First-principles data

We ran HSE06 on MgHfIrRh (space group F-43m) and found that its V/N is 16 Å³ per atom.
When SrLi2Te2 (space group I4/mmm) is calculated with revTPSS (remark: doubtful), the electron band mass is 0.35 m_0.
We ran SevenNet-0 (machine-learned potential) on Ge2AlTaO6 (space group Pmm2) and found that its frequency of the lowest Γ-point optical mode (negative values denote imaginary frequencies) is -208.5 cm-1.
When La2YGe (space group P4/mmm) is calculated with HSE06, the calculated VBM–CBM gap is 0.0 eV.
When ordered MgGe0.5Sn0.5 (space group I4/mmm) is calculated with optB86b-vdW, the V/N is 21 Å³ per atom.
We ran PBEsol on Ti3Zn2Cd (space group Cmmm) and found that its longitudinal sound velocity vl (polycrystalline) is 4.941 km/s, its isotropic aggregate VS is 2.454 km/s and its θD^el is 326.1 K.
When Zr3RuCd2 (space group P4/mmm) is calculated with PBEsol, the DOS near EF (about ±0.2 eV) is 0.894 states/eV per atom, the modulus of rigidity (Hill average) is 33.12 GPa, the E_Hill is 91.00 GPa, the stiffness matrix element C11 is 164.8 GPa, the stiffness matrix element C12 is 100.2 GPa and the stiffness matrix element C13 is 108.8 GPa.
We ran r2SCAN on BeZn3Te4 (space group P-43m) and found that its total (electronic + ionic) dielectric constant is 10.